Computed values

1. Ni2Si (space group Pnma), dissolved Ru, rich limits set by the pure elements or spontaneous vacancies, ignoring other compounds: RPBE on r2SCAN geometries (remark: the same calculation in r2SCAN missed its lab check) equilibrium activation energy of diffusion by Ni vacancies, from its most stable site (Ni-rich) 2.37 eV, equilibrium activation energy of diffusion by Ni vacancies, from its most stable site (Si-rich) 1.59 eV